Simulation summary

Within PET-OMat-S (machine-learned potential), Pb₄TeS₃ (Pm3̄m, no. 221) (remark: doubtful: the cell and its end members may not have kept one structure) is found to have an alloy formation enthalpy from the Fm3̄m parent compounds PbS and PbTe of 65.85 meV atom⁻¹.